Task: estimate the r2SCAN on r2SCAN+rVV10 geometries result for a surface Si atom (bonded to 4 Ni and Si, and to F and W of the adsorbate; 0.2 Å above the adsorbate-free surface's top heavy atom) beside intact adsorbed WF6 on pristine NiSi(010) in the Pnma setting with b as the smallest lattice parameter (coverage 0.89 per nm²) (remark: the thin slab distorts; the surface is metastable, as it has a lower form; partly dissociated, with a bond stretched by over 18%; at best metastable, as a reacted form is lower).
Answer: ground-state QTAIM charge of Si 0.71 e and Bader charge of Si with the core hole (hole charge included) -0.01 e

Q: What does r2SCAN on r2SCAN+rVV10 geometries give for a surface Si atom (bonded to 2 Si and 4 Ti, and to Si of the adsorbate; 0.1 Å above the adsorbate-free surface's top heavy atom) beside reacted SiHCl3 (split into Cl2HSi (on Si and Ti) and Cl (on Ti)) on bare C54-TiSi2(001) (coverage 0.64 per nm²) (remark: the thin slab distorts; the surface is metastable, as it has a lower form; other products may be lower)?
A: The ground-state QTAIM charge of Si is -0.16 e and the Bader charge of Si with the core hole (hole charge included) is -1.05 e.

Task: estimate the r2SCAN on r2SCAN+rVV10 geometries result for a Si atom (bonded to O and 3 C) of intact adsorbed SiMe3(OMe) on bare TiN (100) substrate (coverage 0.86 per nm²).
Answer: ground-state QTAIM charge of Si 2.89 e

Task: estimate the r2SCAN on r2SCAN+rVV10 geometries result for a surface Si atom (bonded to 3 Si, and to C of the adsorbate; 0.3 Å below the adsorbate-free surface's top heavy atom; one of 2 alike) beside intact adsorbed aniline on bare (100)-oriented silicon surface with asymmetric dimers in a primitive (2×2) pattern (coverage 0.85 per nm²).
Answer: ground-state QTAIM charge of Si 0.53 e and Bader charge of Si with the core hole (hole charge included) -0.82 e

Task: estimate the DFT-r2SCAN result for a Mg–C defect pair (Mg_Si–C_Si) in beta-silicon nitride (charge 0).
Answer: net Bader charge of one silicon atom located 3.8 Å from the centre of the defect 3.08 e, net Bader charge of one silicon atom located 4.0 Å from the centre of the defect 3.09 e, net Bader charge of one silicon atom located 4.2 Å from the centre of the defect 3.08 e and net Bader charge of one silicon atom located 4.5 Å from the centre of the defect 3.08 e

Task: estimate the r2SCAN on r2SCAN+rVV10 geometries result for a Si atom (in C4H12N2Si; bonded to H and 2 N, and to O of the surface) of the adsorbed product of the step O-SiH(NMe2)2* + H → O-SiH(NMe2)(NMeCH2)* + H2 (earlier: SiH(NMe2)3 binds at O-H and loses NMe2 as HNMe2) on silanol-terminated SiO₂ (α-cristobalite, (101) face) with 4.9 single ≡Si–OH sites per nm² (coverage 0.61 per nm²) (remark: the product may have lower forms).
Answer: ground-state QTAIM charge of Si 3.01 e, Bader charge of Si with the core hole (hole charge included) 2.85 e and extra electrons in the adsorbate's Bader volumes with the core hole relative to the ground state (overestimate of charge transfer) 0.22

Q: What does DFT-r2SCAN give for a N–C defect pair (N_C–C_Si) in 4H-silicon carbide in P6₃mc (4H polytype, charge +1, on the Si site with 4 C at 1.88 to 1.89 Å and the C site with 4 Si at 1.88 to 1.90 Å, atom: Si with 1 N at 1.78 Å and 3 C at 1.87 to 1.89 Å, 1.8 Å from the defect)?
A: The Si Bader charge q (ground state) is 2.82 e and the shift in the QTAIM atomic charge of Si from its value in the defect-free crystal is 0.08 e.

Q: What does r2SCAN on r2SCAN+rVV10 geometries give for a Si atom (in C3H9Si; bonded to 3 C, and to O of the surface) of the adsorbed product of the step O-H* + SiMe3(NMe2) → O-SiMe3* + HNMe2 on hydroxylated rutile SnO2(110), with 4.7 terminal OH and 4.7 bridging OH per nm² (coverage 0.78 per nm²) (remark: the product may have lower forms)?
A: The ground-state QTAIM charge of Si is 2.90 e, the Bader charge of Si with the core hole (hole charge included) is 2.27 e and the extra electrons in the adsorbate's Bader volumes with the core hole relative to the ground state (overestimate of charge transfer) is 0.23.

Task: estimate the DFT-r2SCAN result for tungsten disilicide in I4/mmm (C11b structure).
Answer: Bader charge of Si (on the site beside 5 Si and 5 W) -0.02 e and Bader charge of W (on the site beside 10 Si) 0.05 e

Q: What does r2SCAN on r2SCAN+rVV10 geometries give for a surface Si atom (bonded to 3 Co and 2 Si, and to Cl and Ta of the adsorbate; level with the adsorbate-free surface's top heavy atom) beside reacted TaCl5 (split into Cl3Ta (on Co and Si), Cl (on Si) and Cl (on Co and Si)) on clean CoSi₂(111) surface with Si–Co–Si trilayer termination (coverage 0.91 per nm²) (remark: other products may be lower)?
A: The ground-state QTAIM charge of Si is 0.74 e and the Bader charge of Si with the core hole (hole charge included) is -0.15 e.

Task: estimate the DFT-r2SCAN result for an extra Si atom in amorphous Cu50Ta50 (relaxed from the largest voids, mean over sites) (remark: a learned potential made the glass).
Answer: Bader partial charge of silicon at the transition state of the lowest-activation-energy hop -0.36 e, Bader atomic volume of Si at the saddle point of the lowest-barrier jump 14.7 Å³, local magnetic moment of Si at the transition state of the lowest-barrier jump 0.0 μ_B and distance from Si to its nearest atom at the easiest hop's saddle 2.22 Å

Q: What does r2SCAN on r2SCAN+rVV10 geometries give for a Si atom (in C2H6ClSi; bonded to 2 C and Cl, and to O of the surface) of reacted SiMe2Cl2 (split into C2H6ClSi (on O) and Cl (with no bond to the surface)) on a-Al₂O₃ (7.2 OH/nm²) (coverage 0.90 per nm²) (remark: one small patch, and a learned potential made the glass; the surface is metastable, as it has a lower form; other products may be lower)?
A: The ground-state QTAIM charge of Si is 2.90 e, the Bader charge of Si with the core hole (hole charge included) is 2.25 e and the extra electrons in the adsorbate's Bader volumes with the core hole relative to the ground state (overestimate of charge transfer) is 0.20.

Task: estimate the r2SCAN on r2SCAN+rVV10 geometries result for a Si atom (bonded to O and 3 C) of intact adsorbed SiMe3(OMe) on bare NiAl(110) (coverage 1.08 per nm²) (remark: the hole is probably overscreened in this small cell).
Answer: Bader charge of Si with the core hole (hole charge included) 2.15 e and extra electrons in the adsorbate's Bader volumes with the core hole relative to the ground state (overestimate of charge transfer) 0.36

Q: What does r2SCAN on r2SCAN+rVV10 geometries give for a Si atom (in C5H13O2Si; bonded to 2 O and C, and to 2 Mo of the surface) of reacted Si(nPr)(OMe)3 (split into C5H13O2Si (on Mo) and CH3O (on Mo)) on clean Mo(110) surface (coverage 0.65 per nm²) (remark: other products may be lower)?
A: The ground-state QTAIM charge of Si is 1.86 e, the Bader charge of Si with the core hole (hole charge included) is 1.42 e and the extra electrons in the adsorbate's Bader volumes with the core hole relative to the ground state (overestimate of charge transfer) is 0.92.